GAM gives Y substituting for W in monoclinic wolframite-type CuWO4 in P2/c (1 in 4) (remark: not the ground state; doubtful: the moment doesn't fit the electron count, so bands are partly filled on this k-mesh) a cell spin magnetic moment of 2.055 μ_B and a highest spin magnetic moment among all atomic sites of 0.650 μ_B. PBEsol+SOC gives Li substituting for V in Ta2VO6 in P42/mnm (1 in 4) (remark: not the ground state) a cell spin magnetic moment of 7.986 μ_B, a highest spin magnetic moment among all atomic sites of 2.167 μ_B and a maximum on-site orbital magnetic moment (absolute value) of 0.060 μ_B. MACE-MPA-0 (machine-learned potential) gives Ni5CuAl4 in P4/mmm an average volume per atom of 11.9 Å3/atom. TPSS predicts that a neutral Ti vacancy (VTi) (site 2 of 2) in WTi2IrO8 in Cmm2 (24-atom supercell, elemental reference states) (remark: doubtful: it includes the strain energy of another functional's geometry) has an E_form of 8.06 eV. HSE06 gives S substituting for Te in BeTe in F-43m (1 in 27) a substitution energy E_sub of -0.72 eV. PET-OMat-S (machine-learned potential) predicts that Ag substituting for Ru in Ta3Ru in Fm-3m (1 in 8) has a substitution energy E_sub of 2.32 eV. MS-PBEl gives a neutral Cu interstitial (Cu_i) in CuInTe2 in R3m (28-atom supercell, elemental reference states) (remark: doubtful: it includes the strain energy of another functional's geometry) an E_form of 0.80 eV. HSE06 gives a 2D sheet of LiSO3F in C2/m (1-layer) a calculated band-gap energy of 8.06 eV. LAK predicts that Pd3In in Pm-3m has an electronic DOS in a window of about ±0.4 eV centered on the Fermi energy of 0.678 states/eV per atom. r2SCAN gives Cd2Cu3Si in P6_3/mmc a calculated band-gap energy of 0.00 eV. r²SCAN+D3(BJ)-ATM predicts that neutral Mg on the Zr site (MgZr) (6-fold site) in MgZr3C2 in P6_3/mmc (36-atom supercell, elemental reference states) has an E_form of 3.44 eV. HISS+SOC predicts that a thin (100)-oriented layer of Ni2InSn2 (thickness ≈ 9 Å, indexed as {100} in the underlying tetragonal cell, Bi substituted for the outermost Sn) has a calculated band-gap energy of 0.00 eV. WC predicts that a thin (010)-oriented layer of Pt5In (approx. thickness: 8 Å, orientation: {110} (parent cubic basis)) has an electronic DOS in a window of about ±0.2 eV centered on the Fermi energy of 1.241 states/eV per atom. r2SCAN predicts that a (010) slab of Pt7Cu5 in C2/m (4.0 Å thin film) has a surface energy of 2.13 J/m². r2SCAN gives a neutral Sb interstitial (Sb_i) in LaPtSbO6 in P312 (54-atom simulation cell) a greatest distance moved by any host atom of 2.072 angstrom. MACE-MPA-0 (machine-learned potential) predicts that Zr4FeRu3Co16 in P-43m has an average volume per atom of 13.0 Å3/atom. r2SCAN gives MgMnIn4Se8 in R3m (remark: not the ground state) an electronic DOS in a window of about ±0.4 eV centered on the Fermi energy of 0.099 states/eV per atom, a spin polarisation of the electronic states near the Fermi level of 93.17 % and a highest spin magnetic moment among all atomic sites of 4.502 μ_B. WC gives LaAgSe2O8 in P-3m1 an E_f of -1.21 eV atom⁻¹. r²SCAN+SOC predicts that the (010) surface of ZrMo3C2N2 in C2/m (7.4 Å film) has an E_vac − EF of 3.59 eV. r²SCAN+D3(BJ) gives substitutional N on the S site (NS) (site 3 of 4) in Ca2GeS4 in P2_1 (1 out of 16) a substitution energy E_sub of 3.24 eV. PBEsol gives Cs2BaSrTe2F2 in P4mm a Voigt–Reuss–Hill shear modulus of 7.59 GPa, a VRH Young's modulus of 20.83 GPa, a maximum zone-centre vibrational frequency of the computational cell of 231.9 1/cm and a Poisson's ratio (Voigt–Reuss–Hill average) of 0.371. SevenNet-l3i5 (machine-learned potential) gives a neutral Cr vacancy (VCr) in InCr4NiSe8 in F-43m (28-atom supercell, elemental reference states) an E_form of 1.76 eV. PBEsol+DMFT predicts that a (100) slab of NiAuSn2 in Pmmn (3.8 Å thin film) has a maximum PM-phase persistent d-shell moment of 0.080 μ_B, a max. instantaneous d moment of 0.966 μ_B and a m*/m_band of 1.200. PBEsol gives substitutional Mn on the Sc site (MnSc) in ScFe2CP in Cmcm (1 out of 6) a substitution energy E_sub of 3.61 eV.